{"compound": "B₂Rh₃", "space_group": "Fdd2, no. 43", "method": "r2SCAN", "DOS at EF [per eV per atom]": 0.47}
{"compound": "CuIrRh₆", "space_group": "P4/mmm, no. 123", "method": "r2SCAN", "DOS at EF [per eV per atom]": 1.27}
{"compound": "ZrSiAs", "space_group": "Pnma", "method": "r2SCAN", "DOS at EF [per eV per atom]": 0.45}
{"compound": "InMgZn₁₀", "space_group": "Pmmm, no. 47", "method": "r2SCAN", "DOS at EF [per eV per atom]": 0.30}
{"compound": "YCoSb2", "space_group": "P4/nmm", "method": "r2SCAN", "DOS at EF [per eV per atom]": 0.37}
{"compound": "AuFeZr₄", "space_group": "P4/mcc, no. 124", "method": "r2SCAN", "DOS at EF [per eV per atom]": 0.65}
{"compound": "La2YIn9", "space_group": "P4/mmm", "method": "r2SCAN", "DOS at EF [per eV per atom]": 0.48}
{"compound": "C₆Cr₂₃", "space_group": "Fm-3m, no. 225", "method": "r2SCAN", "DOS at EF [per eV per atom]": 0.51}